Calculated properties

Task: estimate the r²SCAN result for SiC in P63mc (wurtzite structure, in shear on (0001) along [1-100], other stresses relaxed).
Answer: distance between the Si-C neighbours that the load stretches most (at 35% shear strain) 2.141 Å